First-principles data

[PBEsol on r2SCAN+rVV10 geometries] shorted FeCAP made of (001)-oriented Pca21 Hf₀.₅Zr₀.₅O₂ and Mo(110) electrodes, 8 cation planes thick, ordered alloy, bcc Mo strained to fit the film, abrupt single-domain model, polarization counted from cubic fluorite, with Ti in place of all the outermost cations at its top interface, polarized away from the top interface (remark: not checked against measurements): Φ_n(top interface) − Φ_n(stoichiometric top interface) = -0.29 eV